Computed values

tetragonal cesium magnesium chloride (Cs3Mg2Cl7) in I4/mmm / r2SCAN+rVV10 / K/G 2.75 / longitudinal speed of sound 3.55 km s⁻¹ / transverse sound velocity 1.76 km s⁻¹ / Debye velocity 1.97 km s⁻¹ / T_D 192 K / minimum lattice thermal conductivity 0.42 W m-1 K-1
monoclinic Li2Co(SO4)2 in P21/c / r2SCAN+U / K/G 1.79 / longitudinal speed of sound 5.70 km s⁻¹ / transverse sound velocity 3.23 km s⁻¹ / Debye velocity 3.59 km s⁻¹ / T_D 473 K / minimum lattice thermal conductivity 1.3 W m-1 K-1
orthorhombic GeO in Pca21 / r2SCAN+rVV10 / K/G 1.13 / longitudinal speed of sound 3.33 km s⁻¹ / transverse sound velocity 2.12 km s⁻¹ / Debye velocity 2.33 km s⁻¹ / T_D 277 K / minimum lattice thermal conductivity 0.67 W m-1 K-1
cubic ScPtCuZn intermetallic in F-43m / r2SCAN meta-GGA (remark: metallic, and in good metals electrons carry most of the heat) / K/G 4.48 / longitudinal speed of sound 4.21 km s⁻¹ / transverse sound velocity 1.75 km s⁻¹ / Debye velocity 1.98 km s⁻¹ / T_D 237 K / minimum lattice thermal conductivity 0.70 W m-1 K-1
tetragonal TaNb14Rh intermetallic in P4/mmm / r2SCAN meta-GGA (remark: metallic, and in good metals electrons carry most of the heat) / K/G 3.80 / longitudinal speed of sound 5.18 km s⁻¹ / transverse sound velocity 2.29 km s⁻¹ / Debye velocity 2.58 km s⁻¹ / T_D 295 K / minimum lattice thermal conductivity 0.80 W m-1 K-1
CaNiIn in C2/m / r2SCAN meta-GGA (remark: metallic, and in good metals electrons carry most of the heat) / K/G 1.96 / longitudinal speed of sound 4.03 km s⁻¹ / transverse sound velocity 2.22 km s⁻¹ / Debye velocity 2.47 km s⁻¹ / T_D 263 K / minimum lattice thermal conductivity 0.60 W m-1 K-1
monoclinic Cu2HgSiTe3Se in Cm / r2SCAN+rVV10 / K/G 2.48 / longitudinal speed of sound 3.74 km s⁻¹ / transverse sound velocity 1.92 km s⁻¹ / Debye velocity 2.15 km s⁻¹ / T_D 215 K / minimum lattice thermal conductivity 0.48 W m-1 K-1
tetragonal TiPd3In2 intermetallic in P4/mmm / r2SCAN meta-GGA (remark: metallic, and in good metals electrons carry most of the heat) / K/G 3.16 / longitudinal speed of sound 4.54 km s⁻¹ / transverse sound velocity 2.14 km s⁻¹ / Debye velocity 2.41 km s⁻¹ / T_D 280 K / minimum lattice thermal conductivity 0.75 W m-1 K-1
rhombohedral Ba2Rh3Sn intermetallic in R-3m / r2SCAN meta-GGA (remark: metallic, and in good metals electrons carry most of the heat) / K/G 2.54 / longitudinal speed of sound 3.88 km s⁻¹ / transverse sound velocity 1.97 km s⁻¹ / Debye velocity 2.21 km s⁻¹ / T_D 235 K / minimum lattice thermal conductivity 0.55 W m-1 K-1
HoVO4 in I41/a / r2SCAN meta-GGA / K/G 2.43 / longitudinal speed of sound 6.16 km s⁻¹ / transverse sound velocity 3.17 km s⁻¹ / Debye velocity 3.55 km s⁻¹ / T_D 467 K / minimum lattice thermal conductivity 1.4 W m-1 K-1
Ga5Al7 in C2/m / r2SCAN meta-GGA (remark: metallic, and in good metals electrons carry most of the heat) / K/G 4.11 / longitudinal speed of sound 4.73 km s⁻¹ / transverse sound velocity 2.03 km s⁻¹ / Debye velocity 2.29 km s⁻¹ / T_D 268 K / minimum lattice thermal conductivity 0.75 W m-1 K-1
CuMn3Cr8Se16 in R3m / r2SCAN meta-GGA (remark: metallic, and in good metals electrons carry most of the heat) / K/G 2.79 / longitudinal speed of sound 4.58 km s⁻¹ / transverse sound velocity 2.25 km s⁻¹ / Debye velocity 2.53 km s⁻¹ / T_D 272 K / minimum lattice thermal conductivity 0.66 W m-1 K-1
monoclinic magnesium nickel oxide (MgNi2O4) in Cm / r2SCAN+U / K/G 2.67 / longitudinal speed of sound 7.36 km s⁻¹ / transverse sound velocity 3.68 km s⁻¹ / Debye velocity 4.13 km s⁻¹ / T_D 573 K / minimum lattice thermal conductivity 1.8 W m-1 K-1
PbZrO4 in I41md / r2SCAN meta-GGA / K/G 2.47 / longitudinal speed of sound 6.07 km s⁻¹ / transverse sound velocity 3.11 km s⁻¹ / Debye velocity 3.49 km s⁻¹ / T_D 437 K / minimum lattice thermal conductivity 1.2 W m-1 K-1
tetragonal gallium rhodium molybdenum oxide (GaRhMoO6) in P42nm / r2SCAN meta-GGA / K/G 2.64 / longitudinal speed of sound 7.34 km s⁻¹ / transverse sound velocity 3.68 km s⁻¹ / Debye velocity 4.13 km s⁻¹ / T_D 560 K / minimum lattice thermal conductivity 1.7 W m-1 K-1
tetragonal MnCo3 intermetallic in I4/mmm / r2SCAN meta-GGA (remark: metallic, and in good metals electrons carry most of the heat) / K/G 1.78 / longitudinal speed of sound 6.22 km s⁻¹ / transverse sound velocity 3.52 km s⁻¹ / Debye velocity 3.92 km s⁻¹ / T_D 516 K / minimum lattice thermal conductivity 1.4 W m-1 K-1
tetragonal Hf5NbRh4 intermetallic in P4/mmm / r2SCAN meta-GGA (remark: metallic, and in good metals electrons carry most of the heat) / K/G 4.46 / longitudinal speed of sound 4.17 km s⁻¹ / transverse sound velocity 1.73 km s⁻¹ / Debye velocity 1.96 km s⁻¹ / T_D 224 K / minimum lattice thermal conductivity 0.62 W m-1 K-1
tetragonal HfFePd6 intermetallic in P4/mmm / r2SCAN meta-GGA (remark: metallic, and in good metals electrons carry most of the heat) / K/G 2.40 / longitudinal speed of sound 4.95 km s⁻¹ / transverse sound velocity 2.56 km s⁻¹ / Debye velocity 2.87 km s⁻¹ / T_D 345 K / minimum lattice thermal conductivity 0.92 W m-1 K-1
monoclinic tantalum palladium sulfide (Ta2PdS5) in C2/m / r2SCAN meta-GGA (remark: metallic, and in good metals electrons carry most of the heat) / K/G 2.95 / longitudinal speed of sound 3.72 km s⁻¹ / transverse sound velocity 1.80 km s⁻¹ / Debye velocity 2.02 km s⁻¹ / T_D 224 K / minimum lattice thermal conductivity 0.57 W m-1 K-1
rhombohedral chromium niobium sulfide (Cr3NbS8) in R-3m / r2SCAN meta-GGA (remark: metallic, and in good metals electrons carry most of the heat) / K/G 2.04 / longitudinal speed of sound 4.77 km s⁻¹ / transverse sound velocity 2.60 km s⁻¹ / Debye velocity 2.90 km s⁻¹ / T_D 324 K / minimum lattice thermal conductivity 0.78 W m-1 K-1
tetragonal yttrium rhodium gallium antimonide (Y2Rh5Ga2Sb) in P4/mbm / r2SCAN meta-GGA (remark: metallic, and in good metals electrons carry most of the heat) / K/G 2.56 / longitudinal speed of sound 5.04 km s⁻¹ / transverse sound velocity 2.55 km s⁻¹ / Debye velocity 2.86 km s⁻¹ / T_D 331 K / minimum lattice thermal conductivity 0.85 W m-1 K-1
RuRh3In4 in P4/mmm / r2SCAN meta-GGA (remark: metallic, and in good metals electrons carry most of the heat) / K/G 2.27 / longitudinal speed of sound 5.02 km s⁻¹ / transverse sound velocity 2.64 km s⁻¹ / Debye velocity 2.96 km s⁻¹ / T_D 346 K / minimum lattice thermal conductivity 0.89 W m-1 K-1
trigonal GeAs4Te7 in P-3m1 / r2SCAN+rVV10 / K/G 1.44 / longitudinal speed of sound 3.38 km s⁻¹ / transverse sound velocity 2.03 km s⁻¹ / Debye velocity 2.24 km s⁻¹ / T_D 221 K / minimum lattice thermal conductivity 0.45 W m-1 K-1
tetragonal yttrium nickel ruthenium germanide (Y2Ni3RuGe4) in P-4m2 / r2SCAN meta-GGA (remark: metallic, and in good metals electrons carry most of the heat) / K/G 2.03 / longitudinal speed of sound 5.52 km s⁻¹ / transverse sound velocity 3.01 km s⁻¹ / Debye velocity 3.36 km s⁻¹ / T_D 396 K / minimum lattice thermal conductivity 1.0 W m-1 K-1